Mo(110) slab with a p(2×1) array of O adatoms in threefold-coordinated hollows (½ monolayer), surface O atom (bonded to 3 Mo, and to Mo of the adsorbate; 0.1 Å above the adsorbate-free surface's top heavy atom) beside reacted Mo(CO)6 (split into C5MoO5 (on Mo and O) and CO (on Mo)), surface coverage 0.89 nm⁻² by r²SCAN+rVV10 (remark: other products may be lower) -> shortest O–Mo bond 2.02 angstrom, largest bond length d(O–Mo) 2.09 angstrom, bond length between surface O and adsorbate Mo 2.14 angstrom
amorphous SiO2 on an amorphous InGaZnO4 substrate (structural model 2), Zn atom (bonded to 5 O at 2.03 to 2.21 Å; 6.7 Å into the amorphous InGaZnO4 from the interface) in a stack by HSE06 ΔSCF (remark: atoms' shifts narrowly missed their lab check; one small model of the interface) -> Zn 2p chemical shift from the average binding energy in the bulk-like region of the amorphous InGaZnO4 0.07 eV